Relaxed structures from a DFT study of Co on Sn's site in Zn2SnO4 (P4122)

They can include metastable forms and reference structures, such as a clean host or a free molecule. Learned potentials proposed many of the starting structures, and made any amorphous part.

A periodic cell (CoO64Sn15Zn32, charge -1), relaxed in HSE06 with forces of up to 0.12 eV/Å left:
112
Lattice="6.133 6.133 -8.6148 6.133 -6.133 -8.6148 -6.133 6.133 -8.6148" pbc="T T T"
Zn 4.743 6.132 -23.697
O 4.551 3.196 -21.628
O 4.557 6.054 -21.591
Zn 6.138 4.754 -21.544
O 7.724 3.204 -21.446
Zn 4.573 7.685 -20.466
O 2.939 4.559 -19.476
O 6.223 1.572 -19.356
Sn 7.581 3.067 -19.384
O 6.211 4.56 -19.433
O 9.075 1.588 -19.293
O 2.924 7.713 -19.294
O 2.956 1.565 -19.18
Zn 4.569 4.532 -18.289
O 7.694 0.084 -17.287
O 1.685 0.16 -17.263
Zn 6.038 1.379 -17.273
O 1.651 2.88 -17.29
O 7.72 2.939 -17.331
O 1.574 6.206 -17.274
O 1.587 9.077 -17.324
O 10.704 0.084 -17.178
O 4.447 0.16 -17.204
Zn 0.094 1.379 -17.191
Sn 9.198 1.445 -17.233
Co 3.066 1.5 -17.232
O 4.481 2.88 -17.176
O 4.558 6.206 -17.191
Zn 0.004 7.517 -17.229
Sn 3.066 7.581 -17.232
Zn 1.563 4.532 -16.177
Zn 7.668 4.573 -16.156
O 3.176 1.565 -15.284
Zn 4.656 0.013 -15.165
O 9.323 1.588 -15.173
O 3.207 7.714 -15.17
O -0.091 1.572 -15.109
O 6.039 1.564 -15.144
Sn 4.639 3.034 -15.136
Sn -1.449 3.068 -15.08
Zn -1.387 6.135 -15.072
Zn 4.744 6.119 -15.085
O -0.071 7.705 -15.125
Sn -1.433 9.203 -15.076
O 9.333 -1.588 -14.983
O 6.031 4.536 -15.049
O -0.078 4.561 -15.032
O 3.192 4.559 -14.989
O -0.063 10.698 -15.043
Zn 1.594 1.548 -14.072
Zn 7.648 1.546 -14.021
Zn 1.559 7.685 -13.999
O 4.558 -2.935 -13.014
O 4.558 -0.074 -12.983
O -1.593 3.203 -13.019
O 4.531 3.184 -13.046
O -1.582 6.066 -12.962
O 4.561 6.053 -12.972
Sn 9.197 -1.453 -12.918
Sn 3.073 -1.441 -12.926
Zn 6.132 -1.388 -12.921
O 1.581 -0.067 -12.887
O 7.704 -0.08 -12.879
Sn 3.07 4.681 -12.934
Zn 6.133 4.743 -12.929
Zn -0.007 4.754 -12.921
O 1.575 6.054 -12.874
O 7.735 -2.948 -12.804
O 1.581 3.197 -12.835
O 7.706 3.197 -12.836
Zn 4.575 1.552 -11.864
Zn -1.595 7.681 -11.777
O 2.938 -1.58 -10.866
O -3.201 4.529 -10.873
O 2.932 4.544 -10.868
O 6.234 -1.597 -10.802
Zn 1.386 0.003 -10.778
Zn 7.521 -0.014 -10.765
Sn 1.43 3.069 -10.772
Sn 7.568 3.064 -10.771
O 0.063 4.565 -10.808
O 6.22 4.57 -10.811
Zn 1.389 6.133 -10.768
O 6.226 -4.569 -10.707
Sn 7.626 -3.099 -10.715
O 0.07 1.571 -10.725
O 2.927 1.588 -10.678
O 6.202 1.568 -10.723
Zn 4.597 -1.56 -9.694
Zn 4.59 4.594 -9.694
Zn -1.592 4.665 -9.662
O 1.573 0.077 -8.666
O 1.583 2.936 -8.71
O 4.558 0.077 -8.569
Zn -0.005 1.384 -8.621
Sn 3.065 1.448 -8.618
O 4.545 -3.195 -8.519
O -1.588 2.944 -8.526
O 4.549 2.936 -8.524
Zn -4.542 4.666 -7.574
Zn 1.541 4.594 -7.541
O 3.206 1.588 -6.557
O -0.069 1.568 -6.512
Sn -1.436 3.064 -6.465
O 3.193 -1.581 -6.37
O -2.933 4.529 -6.363
O -0.089 4.571 -6.424
Zn 1.557 1.552 -5.371
Sn 3.059 -1.441 -4.31
O 1.574 -0.074 -4.252
Zn -1.516 1.546 -3.215
Zn 1.474 0.013 -2.071

A periodic cell (CoO64Sn15Zn32, charge +3, net moment 4 μB), relaxed in HSE06 with forces of up to 0.17 eV/Å left:
112
Lattice="6.133 6.133 -8.6148 6.133 -6.133 -8.6148 -6.133 6.133 -8.6148" pbc="T T T"
Zn 4.735 6.117 -23.705
O 4.543 3.18 -21.616
O 4.557 6.049 -21.6
Zn 6.13 4.746 -21.534
O 7.725 3.195 -21.447
Zn 4.57 7.67 -20.474
O 2.933 4.551 -19.472
Sn 7.589 3.057 -19.391
O 6.213 4.541 -19.43
O 6.19 1.554 -19.274
O 9.065 1.576 -19.287
O 2.918 7.741 -19.28
O 2.957 1.553 -19.097
Zn 4.576 4.554 -18.355
O 7.678 0.078 -17.276
O 4.382 0.224 -17.293
O 1.693 2.847 -17.28
O 7.709 2.923 -17.319
O 1.588 6.21 -17.26
O 1.577 9.084 -17.316
O 10.72 0.081 -17.189
O 1.753 0.216 -17.167
Sn 9.198 1.423 -17.231
Zn 6.173 1.483 -17.214
Co 3.068 1.568 -17.23
O 4.438 2.858 -17.184
O 4.564 6.216 -17.21
Sn 3.063 7.621 -17.233
Zn 1.559 4.56 -16.116
Zn 7.686 4.573 -16.147
Zn 1.567 10.626 -16.053
O 3.174 1.559 -15.37
O -0.061 1.554 -15.189
O 6.019 1.566 -15.169
O 9.331 1.576 -15.176
O 3.217 7.738 -15.185
O 6.035 -1.53 -15.053
Sn -1.457 3.058 -15.076
Sn 4.654 3.072 -15.114
O 6.028 4.548 -15.074
Zn -1.377 6.128 -15.066
O -0.063 7.697 -15.139
Sn -1.444 9.18 -15.059
O 3.24 -1.54 -15
Zn 4.729 0.035 -14.99
O -0.08 4.541 -15.038
O 3.203 4.555 -14.995
Zn 4.75 6.15 -15.041
O -0.076 10.683 -15.031
Zn 1.542 1.54 -14.038
Zn 7.676 1.545 -14.011
Zn 1.558 7.668 -13.993
O 4.526 3.17 -13.056
O 4.563 -2.924 -13.011
O 4.559 -0.066 -12.96
O -1.593 3.196 -13.019
O 4.568 6.045 -12.963
O -1.584 6.058 -12.951
Sn 9.198 -1.453 -12.93
Sn 3.07 -1.448 -12.908
Zn 6.135 -1.402 -12.901
O 1.582 -0.075 -12.899
O 7.697 -0.087 -12.884
O 1.588 3.18 -12.851
Zn 0.001 4.748 -12.933
Sn 3.067 4.68 -12.921
Zn 6.13 4.729 -12.947
O 1.575 6.049 -12.864
O 7.738 -2.964 -12.794
O 7.702 3.209 -12.838
Zn 4.571 1.561 -11.829
Zn -1.548 7.674 -11.813
O 2.927 -1.584 -10.856
O 2.929 4.521 -10.862
O 6.238 -1.588 -10.775
Zn 1.376 -0.005 -10.786
Zn 7.517 0.015 -10.8
Sn 1.442 3.047 -10.795
Sn 7.555 3.083 -10.783
O 0.075 4.549 -10.819
O -3.24 4.594 -10.85
O 6.229 4.604 -10.797
Zn 1.398 6.116 -10.759
O 6.245 -4.566 -10.683
Sn 7.613 -3.063 -10.737
O 0.06 1.563 -10.71
O 2.92 1.569 -10.67
O 6.206 1.581 -10.7
Zn -1.569 4.499 -9.797
Zn 4.579 -1.56 -9.702
Zn 4.582 4.587 -9.695
O 1.555 0.076 -8.659
O 1.557 2.901 -8.703
Zn 6.089 -4.651 -8.639
O 4.571 0.072 -8.577
Zn 0.015 1.427 -8.618
Sn 3.069 1.44 -8.618
Zn 6.122 1.413 -8.617
O 4.552 -3.209 -8.531
O -1.577 2.948 -8.534
O 4.563 2.908 -8.531
Zn 1.55 4.588 -7.537
O 3.209 1.568 -6.567
O -0.074 1.581 -6.536
O 3.204 -1.584 -6.379
Sn -1.425 3.083 -6.45
O 3.201 4.523 -6.373
Zn 1.563 1.561 -5.406
Sn 3.062 -1.448 -4.327
O 1.572 -0.067 -4.277
Zn -1.544 1.546 -3.222
Zn 1.403 0.037 -2.249

A periodic cell (CoO64Sn15Zn32, charge +3), relaxed in DD-RSH-CAM with forces of up to 0.24 eV/Å left:
112
Lattice="6.133 6.133 -8.6148 6.133 -6.133 -8.6148 -6.133 6.133 -8.6148" pbc="T T T"
Zn 4.749 6.138 -23.721
O 4.488 3.19 -21.614
O 4.545 6.037 -21.631
Zn 6.115 4.751 -21.518
O 7.723 3.2 -21.442
Zn 4.59 7.628 -20.518
O 2.927 4.577 -19.5
O 6.229 4.567 -19.451
Sn 7.588 3.078 -19.397
O 6.192 1.595 -19.253
O 9.057 1.604 -19.276
O 2.967 7.778 -19.28
O 2.896 1.622 -19.083
Zn 4.592 4.642 -18.361
O 7.666 0.142 -17.271
O 1.624 2.947 -17.291
O 7.745 2.98 -17.339
O 1.565 6.204 -17.297
O 1.604 9.011 -17.329
O 10.73 0.142 -17.191
Sn 9.199 1.462 -17.232
Zn 6.247 1.63 -17.193
Co 3.064 1.897 -17.231
O 4.506 2.946 -17.173
O 4.565 6.204 -17.164
Sn 3.065 7.521 -17.231
Zn 1.538 4.643 -16.101
Zn 1.501 10.047 -15.718
O 3.235 1.619 -15.379
O -0.06 1.594 -15.208
O 6.015 1.599 -15.193
O 9.338 1.602 -15.188
O 3.165 7.778 -15.182
O 5.958 -1.489 -15.091
Sn -1.455 3.075 -15.067
Sn 4.657 3.113 -15.09
O 6.042 4.559 -15.058
Zn -1.391 6.154 -15.074
Zn 4.76 6.156 -15.06
O -0.065 7.765 -15.12
O 9.303 -1.59 -14.985
O -0.098 4.566 -15.01
O 3.204 4.576 -14.962
Sn -1.507 9.188 -15.049
O -0.126 10.662 -14.983
O 3.178 -1.609 -14.927
Zn 4.762 0.112 -14.853
Zn 1.562 1.555 -14.04
Zn 7.695 1.56 -14.001
Zn 1.541 7.627 -13.945
O 4.561 -2.907 -13.012
O -1.591 3.199 -13.022
O 4.558 3.206 -13.045
Zn 6.142 4.705 -12.961
O 4.585 6.05 -12.961
O -1.586 6.059 -12.953
Sn 3.063 -1.445 -12.878
Zn 6.124 -1.426 -12.888
Sn 9.176 -1.436 -12.945
O 1.583 -0.074 -12.893
O 4.547 -0.073 -12.914
O 7.68 -0.083 -12.887
Sn 3.088 4.699 -12.901
Zn 0.016 4.75 -12.944
O 7.705 -2.928 -12.804
O 1.644 3.192 -12.846
O 7.702 3.225 -12.834
O 1.586 6.039 -12.831
Zn 4.587 1.586 -11.813
Zn -1.567 7.686 -11.804
Zn 4.568 7.693 -11.846
O 2.921 -1.583 -10.86
O -3.179 4.523 -10.919
O 0.123 4.527 -10.863
O 2.961 4.542 -10.861
Sn 7.606 -3.018 -10.759
O 6.221 -1.573 -10.79
Zn 1.39 0.023 -10.773
Zn 7.502 0.024 -10.786
Sn 1.507 3.053 -10.796
Sn 7.584 3.084 -10.773
O 6.307 4.643 -10.754
O 6.248 -4.531 -10.653
O 0.062 1.631 -10.728
O 2.94 1.581 -10.668
O 6.229 1.614 -10.719
Zn 1.383 6.137 -10.742
Zn -1.503 3.911 -10.13
Zn 4.567 -1.494 -9.684
Zn 4.614 4.601 -9.667
Zn 6.015 -4.502 -8.653
O 1.579 0.116 -8.68
O 1.591 2.948 -8.738
O -2.508 5.773 -8.666
O 4.552 0.116 -8.551
Zn 0.012 1.394 -8.61
Zn 6.119 1.395 -8.623
Sn 3.065 1.474 -8.618
O -3.677 5.782 -8.559
O 4.517 -3.153 -8.51
O -1.604 2.877 -8.516
O 4.54 2.948 -8.493
Zn 1.517 4.601 -7.564
Zn 1.565 -1.495 -7.547
O 3.192 1.581 -6.565
O -0.099 1.613 -6.514
Sn -1.453 3.085 -6.459
O 3.211 -1.585 -6.372
Zn 1.544 1.586 -5.42
Sn 3.069 -1.445 -4.352
O 1.584 -0.073 -4.32
Zn 1.364 0.114 -2.383

A periodic cell (CoO64Sn15Zn32, charge +3, net moment 2 μB), relaxed in DD-RSH-CAM:
112
Lattice="6.133 6.133 -8.6148 6.133 -6.133 -8.6148 -6.133 6.133 -8.6148" pbc="T T T"
Zn 4.743 6.138 -23.718
O 4.487 3.181 -21.611
O 4.545 6.032 -21.62
Zn 6.121 4.752 -21.521
O 7.727 3.196 -21.441
Zn 4.589 7.629 -20.516
O 2.924 4.541 -19.481
O 6.242 4.577 -19.466
Sn 7.585 3.077 -19.398
O 6.195 1.591 -19.262
O 9.054 1.599 -19.276
O 2.961 7.768 -19.279
O 2.877 1.594 -19.048
Zn 4.629 4.679 -18.367
O 7.664 0.142 -17.27
O 1.469 3.02 -17.308
O 7.76 2.98 -17.341
O 1.56 6.218 -17.3
O 1.602 9.014 -17.329
O 10.733 0.142 -17.192
Sn 9.199 1.457 -17.23
Zn 6.258 1.638 -17.189
Co 3.066 2.097 -17.232
O 4.662 3.02 -17.154
O 4.57 6.218 -17.162
Sn 3.066 7.527 -17.231
Zn 1.501 4.679 -16.095
Zn 1.498 10.05 -15.711
O 3.255 1.594 -15.415
O -0.064 1.591 -15.199
O 6.027 1.588 -15.174
O 9.342 1.598 -15.185
O 3.17 7.767 -15.183
O 5.959 -1.491 -15.09
Sn -1.455 3.076 -15.064
Sn 4.711 3.12 -15.069
Zn -1.402 6.159 -15.07
Zn 4.764 6.155 -15.065
O -0.067 7.765 -15.117
O 9.301 -1.591 -14.975
O 3.207 4.541 -14.981
O -0.112 4.577 -14.996
O 6.07 4.579 -15.025
Sn -1.512 9.187 -15.046
O -0.131 10.66 -14.979
O 3.179 -1.627 -14.917
Zn 4.748 0.105 -14.872
Zn 1.555 1.544 -14.038
Zn 7.707 1.552 -13.992
Zn 1.542 7.628 -13.945
O 4.566 -2.915 -13.011
O -1.596 3.196 -13.021
O 4.562 3.201 -13.037
O 4.573 6.045 -12.972
Sn 3.069 -1.45 -12.878
Zn 6.12 -1.407 -12.91
Sn 9.182 -1.445 -12.93
O 1.591 -0.077 -12.899
O 4.541 -0.067 -12.927
O 7.691 -0.088 -12.875
O 1.643 3.182 -12.85
Sn 3.083 4.687 -12.918
Zn 6.144 4.725 -12.937
Zn 0.01 4.752 -12.941
O -1.593 6.056 -12.948
O 7.702 -2.931 -12.809
O 7.698 3.218 -12.836
O 1.587 6.031 -12.841
Zn 4.556 7.685 -11.855
Zn 4.587 1.578 -11.812
Zn -1.557 7.677 -11.808
O 2.921 -1.585 -10.86
O -3.182 4.507 -10.93
O 0.128 4.527 -10.867
O 2.962 4.541 -10.873
Sn 7.552 -3.014 -10.778
O 6.194 -1.554 -10.823
Zn 1.4 0.026 -10.777
Zn 7.5 0.022 -10.782
Sn 1.51 3.053 -10.8
Sn 7.581 3.08 -10.778
O 6.304 4.641 -10.758
O 6.236 -4.545 -10.673
O 0.065 1.631 -10.729
O 2.94 1.579 -10.668
O 6.226 1.612 -10.718
Zn 1.388 6.137 -10.744
Zn -1.501 3.919 -10.134
Zn 4.561 -1.494 -9.683
Zn 4.611 4.603 -9.672
Zn 6.006 -4.495 -8.657
O 1.579 0.117 -8.682
O 1.592 2.95 -8.739
O -2.507 5.667 -8.658
O 4.552 0.117 -8.551
Zn 0.017 1.405 -8.611
Zn 6.114 1.405 -8.622
Sn 3.065 1.474 -8.616
O -3.673 5.676 -8.568
O 4.504 -3.152 -8.507
O -1.604 2.881 -8.518
O 4.539 2.95 -8.493
Zn 1.52 4.603 -7.56
Zn 1.57 -1.494 -7.549
O 3.19 1.579 -6.564
O -0.095 1.612 -6.514
Sn -1.45 3.08 -6.455
O 3.21 -1.585 -6.372
Zn 1.544 1.578 -5.42
Sn 3.062 -1.451 -4.355
O 1.59 -0.067 -4.306
Zn 1.381 0.105 -2.361

A periodic cell (CoO64Sn15Zn32, charge +1, net moment 6 μB), relaxed in DD-RSH-CAM with forces of up to 0.12 eV/Å left:
112
Lattice="6.133 6.133 -8.6148 6.133 -6.133 -8.6148 -6.133 6.133 -8.6148" pbc="T T T"
Zn 4.746 6.13 -23.71
O 4.526 3.191 -21.628
O 4.553 6.042 -21.602
Zn 6.127 4.742 -21.528
O 7.73 3.193 -21.438
Zn 4.585 7.663 -20.464
O 2.943 4.539 -19.485
Sn 7.58 3.06 -19.389
O 6.23 4.552 -19.441
O 6.208 1.568 -19.306
O 9.061 1.594 -19.277
O 2.929 7.738 -19.277
O 2.913 1.551 -19.17
Zn 4.596 4.575 -18.299
O 7.688 0.11 -17.278
O 1.559 2.899 -17.32
O 7.729 2.943 -17.334
O 1.574 6.215 -17.28
O 1.597 9.057 -17.327
O 1.735 0.026 -17.18
O 10.72 0.126 -17.196
Sn 9.19 1.45 -17.23
Zn 6.162 1.516 -17.203
Co 3.063 1.575 -17.234
O 4.558 6.223 -17.176
Zn -0.004 7.526 -17.221
Sn 3.064 7.563 -17.231
O 4.556 2.92 -17.144
Zn 1.533 4.569 -16.162
Zn 1.557 10.571 -16.043
O 3.24 1.52 -15.31
O -0.071 1.575 -15.179
O 9.337 1.59 -15.183
O 3.203 7.746 -15.185
O 6.011 -1.528 -15.053
O 6.032 1.576 -15.136
Sn -1.458 3.064 -15.065
Sn 4.662 3.076 -15.119
Zn -1.404 6.134 -15.075
Zn 4.746 6.142 -15.075
O -0.094 7.714 -15.121
Sn -1.464 9.192 -15.063
O 3.233 -1.568 -14.967
O 9.33 -1.593 -14.975
O -0.102 4.55 -15.023
O 3.187 4.529 -14.982
O 6.036 4.551 -15.04
O -0.094 10.677 -15.014
Zn 4.738 0.063 -14.909
Zn 1.574 1.532 -14.044
Zn 7.684 1.542 -13.993
Zn 1.546 7.663 -13.998
O 4.531 3.185 -13.059
O 4.551 -2.929 -13.026
O -1.603 3.194 -13.022
O -1.593 6.04 -12.955
O 4.554 6.035 -12.979
Sn 3.068 -1.463 -12.904
Sn 9.199 -1.452 -12.925
Zn 6.138 -1.43 -12.891
O 1.59 -0.094 -12.895
O 4.555 -0.097 -12.914
O 7.703 -0.099 -12.872
Zn 0.002 4.741 -12.936
Sn 3.065 4.674 -12.931
Zn 6.126 4.716 -12.939
O 1.58 6.036 -12.871
O 7.732 -2.942 -12.798
O 1.608 3.179 -12.841
O 7.717 3.202 -12.818
Zn 4.579 7.672 -11.853
Zn 4.584 1.569 -11.828
Zn -1.573 7.673 -11.814
O 2.925 -1.598 -10.868
O 2.934 4.534 -10.881
O -3.232 4.556 -10.872
O 6.233 -1.589 -10.799
Zn 1.399 0 -10.77
Zn 7.522 0.002 -10.768
Sn 1.465 3.051 -10.786
Sn 7.573 3.07 -10.767
O 0.1 4.537 -10.844
O 6.241 4.583 -10.806
Zn 1.393 6.127 -10.765
O 6.233 -4.552 -10.709
Sn 7.615 -3.061 -10.742
O 0.09 1.578 -10.727
O 2.934 1.587 -10.668
O 6.221 1.587 -10.712
Zn -1.549 4.428 -9.811
Zn 4.579 -1.519 -9.696
Zn 4.59 4.597 -9.687
O -1.637 6.236 -8.81
Zn 6.059 -4.55 -8.665
O 1.581 0.098 -8.668
O 1.589 2.941 -8.73
O 4.549 0.103 -8.564
Zn 0.006 1.395 -8.624
Sn 3.062 1.464 -8.618
O 4.513 -3.175 -8.509
O -1.6 2.927 -8.519
O 4.537 2.942 -8.503
Zn 1.548 -1.529 -7.541
Zn 1.538 4.596 -7.548
O 3.198 1.59 -6.568
O -0.088 1.598 -6.518
Sn -1.442 3.08 -6.465
O 3.199 -1.596 -6.359
Zn 1.549 1.56 -5.396
Sn 3.058 -1.454 -4.321
O 1.575 -0.089 -4.285
Zn 1.395 0.044 -2.248

A periodic cell (CoO64Sn15Zn32, charge +3, net moment 4 μB), relaxed in DD-RSH-CAM with forces of up to 0.10 eV/Å left:
112
Lattice="6.133 6.133 -8.6148 6.133 -6.133 -8.6148 -6.133 6.133 -8.6148" pbc="T T T"
Zn 4.75 6.14 -23.694
O 6.053 4.554 -23.561
O 4.5 3.169 -21.629
O 4.571 6.011 -21.578
Zn 6.014 4.572 -21.479
O 7.715 3.234 -21.442
Zn 4.585 7.657 -20.473
O 2.927 4.528 -19.511
O 6.236 4.535 -19.461
Sn 7.596 3.033 -19.378
O 6.213 1.569 -19.325
O 9.072 1.603 -19.276
O 2.934 7.744 -19.257
O 2.929 1.562 -19.163
Zn 4.569 4.374 -18.438
O 7.692 0.111 -17.29
O 1.569 2.913 -17.318
O 7.725 2.947 -17.335
O 4.509 6.118 -17.302
O 1.593 6.235 -17.278
O 1.58 9.091 -17.322
O 1.709 0.011 -17.179
O 10.723 0.126 -17.189
Sn 9.195 1.447 -17.221
Zn 6.164 1.482 -17.207
Co 3.064 1.587 -17.246
O 4.568 2.899 -17.161
Sn 3.007 7.638 -17.226
Zn 1.526 4.585 -16.169
Zn 1.534 10.602 -16.037
O 3.246 1.567 -15.321
O -0.081 1.589 -15.199
O 9.34 1.586 -15.181
O 3.247 7.698 -15.199
O 5.994 -1.514 -15.061
O 6.022 1.588 -15.142
Sn -1.472 3.074 -15.07
Sn 4.674 3.105 -15.129
Zn -1.401 6.134 -15.069
O -0.086 7.725 -15.128
Sn -1.466 9.196 -15.077
O 9.337 -1.588 -14.983
O -0.096 4.547 -15.028
O 3.218 4.584 -15.005
O 6.022 4.594 -15.047
O 3.216 -1.59 -14.942
Zn 4.724 0.091 -14.895
Zn 4.791 6.193 -14.908
Zn 1.585 1.739 -14.213
Zn 7.682 1.554 -14.005
Zn 1.535 7.644 -14.004
O 4.524 3.185 -13.069
O 4.567 -2.967 -13.023
O 1.647 0.016 -13.024
O -1.603 3.184 -13.024
O -1.588 6.03 -12.962
Sn 3.119 -1.533 -12.888
Zn 6.152 -1.417 -12.895
Sn 9.171 -1.446 -12.949
O 4.525 -0.108 -12.906
O 7.695 -0.085 -12.877
O 1.607 3.188 -12.862
Zn 0 4.743 -12.944
Sn 3.069 4.676 -12.928
Zn 6.138 4.693 -12.915
O 1.589 6.04 -12.869
O 4.566 6.028 -12.924
O 7.715 -2.936 -12.811
O 7.709 3.202 -12.826
Zn 4.585 1.577 -11.825
Zn -1.58 7.634 -11.817
Zn 4.602 7.654 -11.804
O 2.879 -1.546 -10.879
O -3.229 4.545 -10.873
O 0.104 4.508 -10.857
O 2.931 4.509 -10.886
O 6.225 -1.588 -10.806
Zn 7.515 0.005 -10.772
Sn 1.468 3.032 -10.813
Sn 7.563 3.077 -10.779
O 6.235 4.579 -10.81
Zn 1.388 6.106 -10.761
O 6.247 -4.561 -10.694
Sn 7.603 -3.067 -10.749
O 0.081 1.539 -10.674
O 2.896 1.531 -10.683
O 6.22 1.588 -10.708
Zn 1.347 -0.053 -10.577
Zn -1.547 4.419 -9.836
Zn 4.587 -1.52 -9.688
Zn 4.589 4.611 -9.694
O -1.644 6.195 -8.801
Zn 6.052 -4.54 -8.668
O 1.619 2.96 -8.74
O 1.558 0.133 -8.594
O 4.549 0.098 -8.566
Zn 6.115 1.391 -8.616
Sn 3.089 1.469 -8.616
O 4.505 -3.168 -8.516
Zn 0.116 1.579 -8.541
O -1.571 2.876 -8.526
O 4.55 2.944 -8.512
Zn 1.553 -1.537 -7.51
Zn 1.549 4.623 -7.545
O 3.208 1.597 -6.571
O -0.084 1.608 -6.516
Sn -1.438 3.092 -6.465
O 3.199 -1.591 -6.355
Zn 1.582 1.549 -5.377
Sn 3.06 -1.461 -4.318
O 1.579 -0.092 -4.276
Zn 1.405 0.031 -2.233

A periodic cell (CoO64Sn15Zn32, charge +3, net moment 8 μB), relaxed in DD-RSH-CAM with forces of up to 0.11 eV/Å left:
112
Lattice="6.133 6.133 -8.6148 6.133 -6.133 -8.6148 -6.133 6.133 -8.6148" pbc="T T T"
Zn 4.741 6.142 -23.701
O 6.049 4.558 -23.578
O 4.515 3.184 -21.624
O 4.553 6.021 -21.59
Zn 6.042 4.631 -21.491
O 7.729 3.207 -21.44
Zn 4.587 7.657 -20.484
O 2.931 4.529 -19.507
O 6.241 4.533 -19.465
Sn 7.582 3.019 -19.389
O 6.197 1.558 -19.318
O 9.063 1.595 -19.276
O 2.94 7.754 -19.26
O 2.902 1.552 -19.186
Zn 4.574 4.37 -18.44
O 4.604 6.207 -17.434
O 7.686 0.111 -17.285
Co 3.06 1.566 -17.251
O 1.577 2.913 -17.321
O 7.719 2.947 -17.338
O 1.601 6.235 -17.281
O 1.588 9.096 -17.317
O 10.712 0.126 -17.192
Sn 9.19 1.448 -17.222
Zn 6.16 1.489 -17.198
O 4.557 2.903 -17.159
Sn 3.014 7.639 -17.226
O 1.716 0.061 -17.105
Zn 1.533 4.587 -16.17
Zn 1.536 10.592 -16.028
O 3.263 1.565 -15.312
O -0.083 1.591 -15.206
O 9.339 1.591 -15.181
O 3.27 7.677 -15.203
O 5.996 -1.5 -15.056
O 6.032 1.607 -15.136
Sn -1.466 3.076 -15.08
Sn 4.668 3.111 -15.129
O 5.997 4.623 -15.06
Zn -1.396 6.137 -15.07
O -0.074 7.724 -15.129
Sn -1.456 9.194 -15.069
O 9.335 -1.592 -14.984
O -0.093 4.55 -15.027
O 3.211 4.58 -14.988
O 3.21 -1.601 -14.937
Zn 4.74 0.106 -14.877
Zn 4.78 6.217 -14.841
Zn 1.585 1.733 -14.219
Zn 7.687 1.551 -13.998
Zn 1.539 7.631 -13.996
O 1.579 -0.066 -13.138
O 4.535 3.183 -13.062
O 4.571 -2.97 -13.023
O -1.599 3.184 -13.03
O -1.59 6.03 -12.964
Sn 3.12 -1.541 -12.886
Zn 6.152 -1.421 -12.889
Sn 9.172 -1.447 -12.947
O 4.524 -0.111 -12.899
O 7.695 -0.085 -12.87
O 1.61 3.169 -12.857
Zn -0.002 4.738 -12.942
Sn 3.067 4.66 -12.916
Zn 6.135 4.675 -12.914
O 1.589 6.027 -12.86
O 4.564 6.017 -12.887
O 7.713 -2.935 -12.808
O 7.704 3.207 -12.822
Zn 4.58 1.568 -11.815
Zn -1.59 7.64 -11.823
Zn 4.594 7.661 -11.793
O 2.865 -1.546 -10.878
O 0.097 4.498 -10.855
O 2.927 4.495 -10.877
O -3.231 4.556 -10.882
O 6.224 -1.58 -10.804
Zn 7.521 0.013 -10.773
Sn 1.461 3.018 -10.803
Sn 7.566 3.086 -10.77
O 6.248 4.599 -10.796
Zn 1.38 6.096 -10.752
O 6.243 -4.556 -10.7
Sn 7.599 -3.056 -10.744
O 0.096 1.513 -10.701
O 2.894 1.523 -10.67
O 6.221 1.597 -10.703
Zn 1.357 -0.077 -10.524
Zn -1.555 4.427 -9.839
Zn 4.588 -1.517 -9.682
Zn 4.59 4.611 -9.689
O -1.648 6.224 -8.815
Zn 6.06 -4.563 -8.673
O 1.597 2.94 -8.733
O 1.577 0.124 -8.569
O 4.553 0.101 -8.563
Zn 6.118 1.392 -8.615
Sn 3.089 1.475 -8.603
O 4.506 -3.171 -8.524
Zn 0.081 1.521 -8.548
O -1.584 2.904 -8.521
O 4.551 2.947 -8.508
Zn 1.548 4.616 -7.55
Zn 1.55 -1.545 -7.503
O 3.215 1.598 -6.56
O -0.087 1.607 -6.509
Sn -1.43 3.103 -6.47
O 3.199 -1.594 -6.36
Zn 1.585 1.56 -5.384
Sn 3.062 -1.466 -4.326
O 1.571 -0.098 -4.304
Zn 1.405 0.057 -2.291
